melt-quenched amorphous InGaZnO4 (quench rate 3 K/ps), Zn atom (bonded to 4 O and 1 H; to 4 O without the defect; 2.12 Å from the defect) at interstitial H (charge -1; as H on metal; nearest metals Zn at 1.8 Å, In at 2.0 Å, Zn at 2.1 Å, Ga at 3.1 Å and Ga at 3.4 Å) | HSE06 on r²SCAN geometries (remark: such values missed their lab check; a learned potential made the glass; usually not the lowest form at this charge; includes a lasting rearrangement of the glass) | quadrupole coupling C_Q of ⁶⁷Zn: 31.9 MHz